Simulation summary

N1 Rh1 Ti3 in Cmcm, No. 63 by DFT (r2SCAN) -> wavelength of the dip in reflectivity 440 nm, R_min at the reflectivity dip 46 %
Al1 Pd1 Sc1 in P-62m, No. 189 by DFT (r2SCAN) -> wavelength of the dip in reflectivity 690 nm, R_min at the reflectivity dip 56 %